tetragonal La₂AgZnSb₄ (space group P-4m2), -2% biaxial strain in the (001) plane
functional: r2SCAN
cell volume per atom: 26.2 Å3/atom

rhombohedral GaBAsSb (space group R3m)
functional: PET-OMAD-S (machine-learned potential)
cell volume per atom: 19.6 Å3/atom